isotropic Eliashberg theory in r2SCAN gives nickeline (NiAs) in P6<sub>3</sub>/mmc an isotropic Migdal–Eliashberg critical temperature of 0.7 K.